Computed values

At the B3LYP-D4/C-PCM with no outer waters level, [Pd(OH)6]2- (solvent: water) (geometry: octahedral, multiplicity: 1) shows a Pd–OH bond length of 2.009 Å.